Formula  Symmetry  System  Theory  Remark  Result
Ga4Al4SiGe3O20  P1  -  DFT-PBE  -  hole effective mass (harmonic mean over directions) 2.815 m_e; mixing enthalpy with respect to Pc GaAlGeO₅ and Pc GaAlSiO₅ 0.632 meV atom⁻¹
boron nitride  P6̄m2, No. 187  -  non-SCC DFTB+LJ (tight binding)  doubtful  hole effective mass (harmonic mean over directions) 0.963 m_e
GeSn₂N₄  Pm, No. 6  -  DFT-PBEsol  doubtful  hole effective mass (harmonic mean over directions) 1.903 m_e
Bi₃SbSeTe₅  Cm, No. 8  -  DFT-PBE  doubtful  hole effective mass (harmonic mean over directions) 0.392 m_e
InAl₅P₂As₃Sb  P1, No. 1  -  DFT-PBEsol  -  hole effective mass (harmonic mean over directions) 0.277 m_e
Zn₃CdMg₂O₆  Cm, No. 8  -  DFT-PBE  doubtful  hole effective mass (harmonic mean over directions) 0.687 m_e
ZnMgF₄  I4₁md, No. 109  -  DFT (LDA)  doubtful  hole effective mass (harmonic mean over directions) 2.738 m_e
Sn₂SiGeO₈  Immm, No. 71  -  rSCAN  -  hole effective mass (harmonic mean over directions) 1.348 m_e
Sn₃Ti₂S₁₀  C2/m, No. 12  -  PBE+D3(BJ)  -  hole effective mass (harmonic mean over directions) 0.599 m_e
Sn₂GeSeTe₂  P2₁/m, No. 11  -  DFT-PBE  doubtful: the gap is so narrow that the bands may be inverted  hole effective mass (harmonic mean over directions) 0.055 m_e
Sc2TaNbO8  I-4  -  DFT-r2SCAN  -  hole effective mass (harmonic mean over directions) 1.803 m_e
Ga2ScInO6  R3  -  DFT-r2SCAN  doubtful  hole effective mass (harmonic mean over directions) 1.923 m_e
bismuth telluride  R3̄m, No. 166  isolated sheet, 1-layer  DFT (LDA)  -  hole effective mass (harmonic mean over directions) 0.554 m_e
Se2S  C2  -  PBE+D3(BJ)  doubtful  hole effective mass (harmonic mean over directions) 0.394 m_e
Ge₂SnSiO₈  Pm, No. 6  -  DFT-PBE  -  hole effective mass (harmonic mean over directions) 1.396 m_e
GaAlIn₆N₈  Cm, No. 8  -  DFT-PBE  doubtful  hole effective mass (harmonic mean over directions) 0.687 m_e